Simulation summary

## rock-salt CdS (Fm-3m), -1% biaxial strain in the (110) plane
PBEsol results
energy relative to the unstrained cell: 2.011 meV/atom
mean in-plane stress, positive in tension: -1.435 GPa

## trigonal TaV3In2C2 (P3m1)
PET-MAD-S 1.6 (machine-learned potential) results
lowest optical phonon at the zone centre (negative if imaginary): 64.45 cm⁻¹